Computed values

crystal & system & theory & mean La–O_carboxyl distance [angstrom] & mean La–O(water) bond distance [angstrom] & nHB donated to outer-shell waters & number of H-bonds accepted by the solute from the outer waters \\
\hline
aqueous [La(C3H3O4)(H2O)8]²⁺ & tricapped trigonal prismatic, singlet, ligand bound by 1 carboxyl O, protonated at carboxyl O; ligand, in any protonation state: malonate & B3LYP-D4/C-PCM with 12 explicit outer waters & 2.648 & 2.671 & 10 & 5 \\